- YScAsTe in R3m: HSE06 lowest optical phonon at the zone centre (negative if imaginary) 114.8 cm⁻¹
- ZnBiCl in Cmcm: HSE06+D3(BJ) lowest optical phonon at the zone centre (negative if imaginary) 20.63 cm⁻¹
- XeF2 in I4/mmm: SevenNet-0+D3(BJ) (machine-learned potential) lowest optical phonon at the zone centre (negative if imaginary) 89.15 cm⁻¹
- Mn2IrSn in F-43m: HSE06 (remark: not the ground state) lowest optical phonon at the zone centre (negative if imaginary) 112.5 cm⁻¹
- CuCNTe in P63mc: PBEsol+D3 lowest optical phonon at the zone centre (negative if imaginary) 11.89 cm⁻¹
- beta-Si3N4, +2.25% shear deformation between [0001] and [11-20]: PET-OMAD-S (machine-learned potential) lowest optical phonon at the zone centre (negative if imaginary) 170.3 cm⁻¹
- TlSbF6 in R-3m, +3% shear deformation between [1-100] and [11-20]: PBEsol lowest optical phonon at the zone centre (negative if imaginary) -31.08 cm⁻¹, mean electronic relative permittivity 2.464, long-wavelength refractive index (mean over directions) 1.570
- cubic BAs in F-43m, -3% uniaxial strain along [001]: r2SCAN lowest optical phonon at the zone centre (negative if imaginary) 707.6 cm⁻¹
- PtSe2 in R-3m, at 1 GPa: HSE06+D3(BJ) lowest optical phonon at the zone centre (negative if imaginary) 193.1 cm⁻¹
- Ir2InPb in P4/mmm: vdW-DF-cx lowest optical phonon at the zone centre (negative if imaginary) 73.41 cm⁻¹
- AgCd2GaTe4 in Pmn2_1: MACE-MPA-0 (machine-learned potential) lowest optical phonon at the zone centre (negative if imaginary) 29.24 cm⁻¹
- Pt2Co3 in R-3m: r2SCAN lowest optical phonon at the zone centre (negative if imaginary) 54.52 cm⁻¹
- RbLaSnBr6 in P312, +1% biaxial strain in the (11-20) plane: r2SCAN lowest optical phonon at the zone centre (negative if imaginary) 12.82 cm⁻¹, mean electronic relative permittivity 3.163, long-wavelength refractive index (mean over directions) 1.778
- Hf4Si3GeS4 in I-42m: r2SCAN+rVV10 lowest optical phonon at the zone centre (negative if imaginary) 101.2 cm⁻¹
- Pt2SeS in Fmmm: rev-vdW-DF2 lowest optical phonon at the zone centre (negative if imaginary) 62.27 cm⁻¹
- YAl in Cmcm: PBEsol lowest optical phonon at the zone centre (negative if imaginary) 122.6 cm⁻¹